We ran GGA-PBEsol on the (110) surface of Ag4CuIn [P4/mmm] (4.2 Å film) (remark: doubtful) and found that its density of states within about 0.2 eV of the Fermi level is 0.478 states/eV per atom.
When a two-dimensional crystal of ordered NiTe0.5Se1.5 is calculated with r2SCAN+rVV10, the density of states within about 0.4 eV of the Fermi level is 0.447 states/eV per atom.
We ran SOGGA on HfTaNiSi2 [C2/m] and found that its density of states within about 0.2 eV of the Fermi level is 0.484 states/eV per atom.
We ran HSE on the ordered In0.5Ga0.5As0.5Sb0.5(110) surface [P4mm] (16.1 Å slab) and found that its calculated band gap is 0.0 eV.